Relaxed structures from a DFT study of the aqueous cleavage of the Mo-O bond of MoO2(OH)-OMoO2OH (a cluster model of MoO3) by HBr; 3 further explicit waters, its parts already together

They can include metastable forms and fragments. Learned potentials proposed many of the starting structures.

An intermediate (1 Br, 9 H, 2 Mo and 10 O atoms, singlet), relaxed in B3LYP-D4 in a continuum of water:
22
pbc="F F F"
O -0.232 -1.219 2.345
Mo 0.926 -1.833 1.24
O 1.961 -2.909 2.066
O 0.091 -2.748 -0.109
O 1.926 -0.426 0.539
Mo 2.083 0.98 -0.759
O 0.809 1.525 -1.746
O 3.35 2.103 -0.781
O 1.275 2.057 0.948
Br 3.059 -0.687 -2.378
O -2.109 -1.97 -1.102
O -1.846 0.739 -1.096
O -1.124 1.333 1.504
H -0.827 -2.443 -0.493
H 1.272 3.021 0.82
H 0.311 1.788 1.192
H -2.068 -0.979 -1.12
H -2.859 -2.189 -0.528
H -2.525 1.251 -1.563
H -0.991 1.011 -1.489
H -1.503 1.147 0.612
H -0.979 0.448 1.897

An intermediate (1 Br, 9 H, 2 Mo and 10 O atoms, singlet), relaxed in B3LYP-D4 in a continuum of water:
22
pbc="F F F"
O -1.096 -1.318 2.571
Mo -0.157 -1.744 1.21
O 1.08 -2.749 1.803
O -1.254 -3.122 0.429
O 0.815 -0.084 1.023
Mo 1.551 1.577 0.656
O 3.118 1.188 0.111
O 1.785 2.227 2.209
O -0.673 2.036 0.54
Br 1.533 3.912 -0.532
O -1.793 -0.345 -0.009
O 0.916 0.871 -1.613
O 0.611 -1.767 -0.975
H -1.804 -0.506 -0.968
H -2.154 -2.881 0.155
H -1.205 1.23 0.313
H -2.708 -0.477 0.289
H -0.989 2.763 -0.02
H 1.567 1.085 -2.302
H 0.064 1.202 -1.944
H 0.042 -2.24 -1.603
H 0.75 -0.859 -1.339

An intermediate (1 Br, 9 H, 2 Mo and 10 O atoms, singlet), relaxed in B3LYP-D4 in a continuum of water:
22
pbc="F F F"
O 0.035 -2.894 0.762
Mo 0.277 -2.272 -0.821
O 1.073 -3.45 -1.759
O -1.357 -1.889 -1.613
O 1.265 -0.731 -0.687
Mo 1.971 1.056 -0.773
O 2.434 1.12 -2.403
O 3.431 0.873 0.068
O 0.899 1.204 1.28
Br 1.899 3.632 -0.51
O -2.248 0.122 -0.153
O -0.217 1.452 -1.338
O -0.935 -0.599 2.105
H -3.134 0.508 -0.087
H -1.886 -1.194 -1.111
H 1.481 1.387 2.033
H -1.952 -0.1 0.764
H 0.262 0.504 1.583
H -0.487 2.381 -1.415
H -0.963 0.986 -0.87
H -1.202 -0.584 3.037
H -0.645 -1.514 1.908

The products' complex (1 Br, 9 H, 2 Mo and 10 O atoms, singlet), relaxed in B3LYP-D4 in a continuum of water:
22
pbc="F F F"
O 0.469 -2.028 -1.642
Mo -1.252 -2.15 -1.035
O -1.302 -1.786 0.651
O -2.372 -1.002 -1.97
O -1.797 -3.743 -1.296
Mo -1.123 2.437 -0.619
O -0.82 2.19 1.073
O 0.25 1.928 -1.521
O -2.492 1.497 -1.106
Br -1.557 4.828 -1.054
O 2.366 -0.326 1.774
O 2.013 -0.144 -1.001
O -0.164 -0.038 2.196
H -2.447 -0.047 -1.675
H -0.414 0.867 1.808
H 2.924 0.35 2.194
H 1.466 0.66 -1.15
H 2.721 -1.179 2.075
H 2.183 -0.176 -0.034
H 1.12 -1.253 -1.359
H -0.616 -0.732 1.614
H 0.844 -0.153 2.075

The products' complex (1 Br, 9 H, 2 Mo and 10 O atoms, singlet), relaxed in B3LYP-D4 in a continuum of water:
22
pbc="F F F"
O -1.393 -0.586 -0.683
Mo -1.657 1.432 -0.006
O -1.82 1.918 -1.623
O -1.222 3.02 0.921
O -3.234 1.184 0.565
Mo 1.627 -2.081 0.798
O 1.654 -0.461 1.44
O 2.326 -2.082 -0.778
O -0.019 -2.582 0.682
Br 2.882 -3.606 2.279
O -0.918 0.341 1.869
O 0.625 -0.513 -2.388
O 0.627 1.404 -0.402
H -0.443 3.522 0.625
H 1.151 0.915 0.269
H 0.031 0.067 1.889
H 1.298 -1.152 -2.072
H -1.079 0.844 2.684
H 0.608 -0.574 -3.356
H -0.734 -0.659 -1.436
H 0.802 0.924 -1.243
H -1.112 -1.275 -0.036

The reactants' complex (1 Br, 9 H, 2 Mo and 10 O atoms, singlet), relaxed in B3LYP-D4 in a continuum of water:
22
pbc="F F F"
O -2.094 0.905 1.932
Mo -1.705 0.285 0.406
O -3.135 0.399 -0.489
O -0.619 -0.244 -1.531
O -1.603 -1.588 0.735
Mo -0.271 -2.762 1.339
O -0.978 -4.304 1.431
O 0.262 -2.366 2.908
O 1.13 -2.94 0.121
Br 2.734 -0.406 -1.198
O 0.502 0.028 1.141
O 1.06 2.458 -1.755
O -0.918 2.156 -0.167
H 1.683 1.708 -1.639
H 1.728 -2.192 -0.136
H 0.357 -0.37 -1.53
H 1.273 0.1 0.532
H 0.734 0.505 1.955
H 1.569 3.251 -1.521
H -0.81 0.337 -2.287
H -0.115 2.254 -0.807
H -0.786 2.786 0.561
